DFT results

ZrIrAs (#187), (11-20) slab, 4.3 Å thick film
functional: DFT (PBEsol)
density of states within about 0.2 eV of the Fermi level: 0.633 states/eV per atom

MgCu4P2 (#136), (0 0 1) slab, 5.6 Å thick film
functional: HSEsol
density of states within about 0.2 eV of the Fermi level: 0.192 states/eV per atom

Sr2AgAl (#11)
functional: TM
density of states within about 0.2 eV of the Fermi level: 0.695 states/eV per atom

9R Li (#166), (0001) slab, 7.4 Å thick film
functional: r²SCAN+D4
density of states within about 0.2 eV of the Fermi level: 0.494 states/eV per atom